Computed values

Crystal; Symmetry; Functional; Remark; Result; measured
SrInAs; P3m1; DFT-PBEsol; -; "shear modulus (Hill average) 22.46 GPa; Young's modulus (Hill average) 56.69 GPa; elastic constant C11 77.71 GPa; elastic constant C12 23.45 GPa"; -
monoclinic Bi2Sb6Se5STe6; Pm; MACE-MPA-0+D3(BJ) (machine-learned potential); -; "shear modulus (Hill average) 16.90 GPa; Young's modulus (Hill average) 43.92 GPa; highest zone-centre vibration of the computed cell 210.4 cm⁻¹; energy of mixing from BiSb3Se3Te3 and BiSb3S3Te3 in the R3m structure 1.634 meV/atom; Poisson's ratio (Hill average) 0.299"; -
Mn2SiGe; P21; SevenNet-l3i5 (machine-learned potential); -; "shear modulus (Hill average) 64.68 GPa; Young's modulus (Hill average) 170.2 GPa"; -
monoclinic Ga2ScYN4; P2/m; DFT (LDA); -; "shear modulus (Hill average) 82.92 GPa; Young's modulus (Hill average) 220.5 GPa; Poisson's ratio (Hill average) 0.329; longitudinal speed of sound in a polycrystal 7.179 km/s; transverse speed of sound in a polycrystal 3.621 km/s; elastic Debye temperature 546.7 K"; -
monoclinic Al5GaPSb3As2; Pm; PET-OMat-S (machine-learned potential); -; "shear modulus (Hill average) 33.08 GPa; Young's modulus (Hill average) 83.23 GPa; highest zone-centre vibration of the computed cell 374.1 cm⁻¹; energy of mixing from GaAl5PAs5 and GaAl5PSb5 in the Pm structure 23.83 meV/atom"; -
orthorhombic CuCoGeSi; Pmn2_1; SevenNet-0 (machine-learned potential); -; "shear modulus (Hill average) 34.66 GPa; Young's modulus (Hill average) 96.39 GPa"; -
monoclinic Zn3MgSi4O12; C2; SevenNet-0 (machine-learned potential); -; "shear modulus (Hill average) 30.05 GPa; Young's modulus (Hill average) 82.25 GPa; highest zone-centre vibration of the computed cell 1071 cm⁻¹; energy of mixing from ZnSiO3 and MgSiO3 in the Ibam structure -1.134 meV/atom; Poisson's ratio (Hill average) 0.369; longitudinal speed of sound in a polycrystal 6.916 km/s"; -
trigonal Zn4Cd2Se3Te3; P3m1; DFT-PBEsol; -; "shear modulus (Hill average) 20.56 GPa; Young's modulus (Hill average) 54.54 GPa; elastic constant C11 81.06 GPa; elastic constant C12 40.59 GPa"; -
orthorhombic Al4BSb5; Imm2; PET-MAD-S 1.6+D3(BJ) (machine-learned potential); -; "shear modulus (Hill average) 34.87 GPa; Young's modulus (Hill average) 87.68 GPa; Poisson's ratio (Hill average) 0.257; Vickers hardness (empirical estimate) 5.266 GPa; longitudinal speed of sound in a polycrystal 4.841 km/s; transverse speed of sound in a polycrystal 2.768 km/s"; -
trigonal Al3InY2Sc3N9; P31m; PET-OMAD-S (machine-learned potential); -; "shear modulus (Hill average) 126.1 GPa; Young's modulus (Hill average) 312.7 GPa; highest zone-centre vibration of the computed cell 667.2 cm⁻¹; energy of mixing from ScInAlN3 and ScYAlN3 in the P3m1 structure -14.99 meV/atom; Poisson's ratio (Hill average) 0.240; longitudinal speed of sound in a polycrystal 8.324 km/s"; -
tetragonal Pb2TeS; P4/mmm; DFT-r2SCAN; -; "shear modulus (Hill average) 28.68 GPa; Young's modulus (Hill average) 72.12 GPa; Poisson's ratio (Hill average) 0.257; longitudinal speed of sound in a polycrystal 3.376 km/s; transverse speed of sound in a polycrystal 1.930 km/s; elastic Debye temperature 203.3 K"; -
A7 P; R-3m; rev-vdW-DF2; doubtful: differences from other cells or methods may come from unequal k-meshes, smearings or other settings; "shear modulus (Hill average) 55.57 GPa; Young's modulus (Hill average) 129.7 GPa; elastic constant C11 175.5 GPa; elastic constant C12 61.84 GPa; elastic constant C13 29.07 GPa; elastic constant C33 68.69 GPa"; P (white, I-43m): shear modulus 1.77 GPa, Young's modulus 4.61 GPa
AlInN2; P-4m2; optB88-vdW; -; "shear modulus (Hill average) 74.01 GPa; Young's modulus (Hill average) 190.4 GPa; energy of mixing from AlN and InN in the F-43m structure 67.48 meV/atom; Poisson's ratio (Hill average) 0.286; longitudinal speed of sound in a polycrystal 6.822 km/s; transverse speed of sound in a polycrystal 3.732 km/s"; -
monoclinic Cu5Ni2; C2/m; MEAM (force field); -; "shear modulus (Hill average) 62.03 GPa; Young's modulus (Hill average) 164.2 GPa"; -
orthorhombic Cd2SSe; Pmn2_1; Stillinger-Weber (force field); -; "shear modulus (Hill average) 35.99 GPa; Young's modulus (Hill average) 89.25 GPa; Poisson's ratio (Hill average) 0.240; longitudinal speed of sound in a polycrystal 4.448 km/s; transverse speed of sound in a polycrystal 2.602 km/s; elastic Debye temperature 289.1 K"; -
trigonal NiPdCo; P3m1; EAM (force field); -; "shear modulus (Hill average) 55.82 GPa; Young's modulus (Hill average) 150.0 GPa; elastic constant C11 254.6 GPa; elastic constant C12 122.7 GPa; elastic constant C13 104.7 GPa; elastic constant C33 268.9 GPa"; -
monoclinic Ga3AsP2O12; C2; DFT-PBEsol; -; "shear modulus (Hill average) 24.36 GPa; Young's modulus (Hill average) 59.71 GPa; highest zone-centre vibration of the computed cell 1149 cm⁻¹; energy of mixing from GaPO4 and GaAsO4 in the P3121 structure 1.114 meV/atom; Poisson's ratio (Hill average) 0.226; longitudinal speed of sound in a polycrystal 4.287 km/s"; -
MgAgAs-type SnAuSc; -; DFT-r2SCAN; -; "shear modulus (Hill average) 51.13 GPa; Young's modulus (Hill average) 131.2 GPa; elastic constant C11 151.1 GPa; elastic constant C12 75.34 GPa; elastic constant C44 62.50 GPa; Poisson's ratio (Hill average) 0.283"; -
rhombohedral Ga3AlSc4O12; R3; SevenNet-l3i5 (machine-learned potential); -; "shear modulus (Hill average) 79.64 GPa; Young's modulus (Hill average) 208.9 GPa; highest zone-centre vibration of the computed cell 677.2 cm⁻¹; energy of mixing from ScAlO3 and ScGaO3 in the R32 structure 0.032 meV/atom"; -
tetragonal ZnHg4Te5; I-4m2; MACE-MPA-0+D3(BJ) (machine-learned potential); -; "shear modulus (Hill average) 13.70 GPa; Young's modulus (Hill average) 36.99 GPa; elastic constant C11 64.69 GPa; elastic constant C12 22.03 GPa; elastic constant C13 36.56 GPa; elastic constant C33 51.75 GPa"; -
cubic Co6FePt; Fm-3m; EAM (force field); -; "shear modulus (Hill average) 51.66 GPa; Young's modulus (Hill average) 141.2 GPa; elastic constant C11 203.8 GPa; elastic constant C12 163.5 GPa; elastic constant C44 95.01 GPa; highest zone-centre vibration of the computed cell 304.7 cm⁻¹"; -
cubic Pb8C6SnGe; F-43m; MACE-MPA-0 (machine-learned potential); -; "shear modulus (Hill average) 23.33 GPa; Young's modulus (Hill average) 62.34 GPa; highest zone-centre vibration of the computed cell 370.6 cm⁻¹; energy of mixing from Pb4C3Ge and Pb4C3Sn in the P-43m structure 4.991 meV/atom"; -
rhombohedral NbTaNa2O6; R3; SevenNet-0 (machine-learned potential); -; "shear modulus (Hill average) 51.44 GPa; Young's modulus (Hill average) 133.7 GPa; elastic constant C11 199.2 GPa; elastic constant C12 70.44 GPa; elastic constant C13 69.27 GPa; elastic constant C33 184.6 GPa"; -
trigonal Zn6Sr3As2PSb3; P31m; PET-OMAD-S (machine-learned potential); -; "shear modulus (Hill average) 20.93 GPa; Young's modulus (Hill average) 55.50 GPa; highest zone-centre vibration of the computed cell 245.3 cm⁻¹; energy of mixing from SrZn2AsSb and SrZn2PSb in the P3m1 structure -0.486 meV/atom; Poisson's ratio (Hill average) 0.326; longitudinal speed of sound in a polycrystal 3.799 km/s"; -